At the PBEsol level, a neutral tin-site vacancy (site 4 of 4) in SnC (tin carbide) in R3m, #160 (32 atoms/cell) shows a mean outward shift of the defect site's first shell of neighbours of 0.080 Å and a largest shift of a host atom of 0.340 Å.
At the PBEsol level, Hf₄Al₂CN (11-20) in P-3m1, #164 (film thickness 4.8 Å) shows a work function of 3.6 eV.
According to PBE, ordered Sn₀.₂Si₀.₈C in R3m, #160 has a volume of 12 Å³ per atom.
At the PBEsol level, L12 NbCo₃ (111) (film thickness 4.1 Å) shows a density of states within about 0.2 eV of the Fermi level of 1.947 states/eV per atom.
According to TPSS, HfTiSi4 in Pm has a density of states within about 0.4 eV of the Fermi level of 0.285 states/eV per atom.
At the PBEsol level, Pd₃Pt₃SiGe₂ in Pm, #6 shows a density of states within about 0.4 eV of the Fermi level of 0.210 states/eV per atom and an energy of mixing from PdPtGe and PdPtSi in the P1 structure of 3.744 meV/atom.
At the PET-OMAD-S (machine-learned potential) level, a silicon substitutional on indium (site 1 of 5) in In₅AlN₆ in P3m1, #156 (on 1 of 15 sublattice sites) shows a substitution energy of -2.8 eV.
At the r2SCAN level, ordered Hf₀.₂Ti₀.₈N (001) in I4/m, #87 (film thickness 8.7 Å) shows a calculated band gap of 0.0 eV.
According to PBEsol, the (100) surface of Ga2AlAs2Sb in Pmn21 (6.2 Å film) has an electron affinity of 4.9 eV.
At the PBEsol level, a neutral nitrogen-site vacancy (site 2 of 6) in ScGa₂Al₃N₆ in Cm, #8 (36 atoms/cell) shows a mean outward shift of the defect site's first shell of neighbours of -0.030 Å and a largest shift of a host atom of 0.150 Å.
According to LDA, a neutral nitrogen-site vacancy in wurtzite aluminum nitride (36-atom supercell, N-rich conditions) (remark: doubtful: it includes the strain energy of another functional's geometry) has a defect formation energy of 7.1 eV.
At the PBEsol level, a molybdenum substitutional on vanadium in CoV₂O₆ (cobalt metavanadate) in C2/m, #12 (on 1 of 6 sublattice sites) (remark: doubtful) shows a change in volume per atom of 2.104 %.